First-principles data

According to RPBE//r²SCAN+rVV10, the etch step (*O)3Si(OH) + HF(g) → (*O)2SiF(OH) + *OH (HF breaking the Si-O back bond) on SiO₂ (amorphous) with 2.1 × 10¹⁴ OSiMe3/cm² and 2.1 × 10¹⁴ OH/cm² (at the silicon atom originally bound to oxygen at 1.60, 1.61, 1.62 and 1.65 Å, with the 1.60 Å bond being cleaved, 1.45 nm² slab model) (remark: not checked against measurements; one patch of a glass that a learned potential made; one site of one small amorphous model) has an adsorption energy before reaction (negative if bound) of -0.18 eV, a reaction energy (from the separated reactants to the product) of 1.01 eV and a reaction energy (from the separated reactants to the product, at the best site found) of -0.50 eV.
At the r²SCAN+rVV10 level, the reaction O-H* + AlMe3 → O-AlMe2* + CH4 (first ligand exchange) on Si(100)-(2×1), with one OH and one H on each dimer, and every OH on the same side of the row (1.18 nm² cell) (remark: not checked against measurements) shows an adsorption energy before reaction (negative if bound) of -1.33 eV, a reaction energy (from the separated reactants to the separated products) of -2.44 eV, a reaction energy (from the separated reactants to the separated products, at the best site found) of -2.58 eV, a reaction energy (from the separated reactants to the adsorbed products, before desorption) of -2.60 eV and a desorption energy of the gaseous product of 0.16 eV.